Pd4Se3S5 [R3], +2% biaxial strain in the (10-10) plane | PBEsol (remark: doubtful: the average over energy may be far from the value at the Fermi level itself, and can even change the other way) | DOS within ~0.4 eV of EF: 0.573 states/eV per atom
WS3 [P6/mmm], at 3 GPa | PBE | DOS within ~0.4 eV of EF: 0.540 states/eV per atom
FeCo3S8 [R-3] | WC | DOS within ~0.4 eV of EF: 0.537 states/eV per atom | spin polarization around the Fermi energy: 33.41 % | highest spin magnetic moment among all atomic sites: 0.619 μ_B
MoRuNi2 [Pmmm] | revTPSS | DOS within ~0.4 eV of EF: 1.200 states/eV per atom
Sn7Si5 [P3m1] | revPBE | DOS within ~0.4 eV of EF: 0.117 states/eV per atom
GaAl2H9 [P-3m1] | revPBE+D3(BJ) | DOS within ~0.4 eV of EF: 0.038 states/eV per atom
TaMo3Se8 [Imm2], +0.5% biaxial strain parallel to (010) | PBE (remark: doubtful) | DOS within ~0.4 eV of EF: 0.264 states/eV per atom
W3ReS6Se2 [P3m1] | PBE+D3(BJ) | DOS within ~0.4 eV of EF: 0.208 states/eV per atom